Computed values

formula, space group, system, functional, remark, result
GaN, P63mc, "Y on Ga's site at the threading edge (a-type) dislocation, Burgers vector 1/3⟨11-20⟩, line along [0001], glide plane (1-100), core structure: 5/7 ring, one defect per 10.4 Å of line", r²SCAN, -, "distance from Y to its nearest atom (in the bulk, charge 0) 2.18 Å; Löwdin charge of Y (in the bulk, charge 0) 1.07 e; relaxation volume (in the bulk, charge 0) 11.4 Å³"
single Y impurity atom in fluorosilicate glass (FSG) (SiOF) with 7% F, -, "in the 0 charge state, mean over the most stable site of each cell", r²SCAN, this method missed its lab check; the glass is a bond-switching model; charge or spin leaves the guest in some cells, distance from Y to its nearest atom 2.03 Å